DFT results

Bi2TeSe3Cl8 [P1]
functional: HSE06+D3
energy of mixing from BiTe2Cl4 and BiSe2Cl4 in the P-1 structure: -13.12 meV/atom

BiTeSeCl4 [#2]
functional: rev-vdW-DF2
energy of mixing from BiTe2Cl4 and BiSe2Cl4 in the P-1 structure: -19.24 meV/atom

Bi2Te3SeCl8 [#1]
functional: rev-vdW-DF2
energy of mixing from BiTe2Cl4 and BiSe2Cl4 in the P-1 structure: -6.388 meV/atom